{"formula": "monolayer NbOI2 in the NbOI2-type structure", "case": "under +4% uniaxial strain along the halogen-bridged direction, M–O chain axis clamped, relaxed from polar starting geometry", "xc": "r²SCAN+rVV10", "remark": "not checked against measurements", "closest Nb–O contact around 6-coordinate Nb [angstrom]": 1.84, "longest Nb–O bond length (6-fold coordinated Nb) [angstrom]": 2.05, "closest Nb–I contact around 6-coordinate Nb [angstrom]": 2.78, "longest Nb–I bond length (6-fold coordinated Nb) [angstrom]": 2.93}
{"formula": "NbOClI monolayer, NbOI2 structure type, alternately Cl- and I-bridged, dimerized across Cl", "case": "energy-minimized from a polar starting model", "xc": "r²SCAN+rVV10", "remark": "not checked against measurements", "closest Nb–O contact around 6-coordinate Nb [angstrom]": 1.83, "longest Nb–O bond length (6-fold coordinated Nb) [angstrom]": 2.04, "Nb–Cl bond length for Nb in 6-fold coordination [angstrom]": 2.45, "Nb–I bond length for Nb in 6-fold coordination [angstrom]": 2.88}